Calculated properties

Q: What does HSE06 on r2SCAN geometries give for an O atom (bonded to 1 In and 2 Ga; 2.92 Å from the defect) at interstitial H (charge -1; as H on metal; nearest metals In at 1.8 Å, In at 2.3 Å, Ga at 3.2 Å, Zn at 3.5 Å and Ga at 3.5 Å) in a-InGaZnO4 (low density, 5.53 g/cc) (remark: such values missed their lab check; a learned potential made the glass; usually not the lowest form at this charge)?
A: The electric quadrupole coupling constant C_Q of the O-17 nucleus is 5.93 MHz.